Calculated properties

- Nb-Co compound Nb₂Co [I4/mcm]: HSE06 calculated band gap 0.00 eV
- molybdenum arsenide MoAs₂ [C2/m], (001)-plane biaxial strain: +1.2%: PET-OMAD-S (machine-learned potential) energy relative to the unstrained cell 3.524 meV/atom, mean in-plane stress, positive in tension 2.803 GPa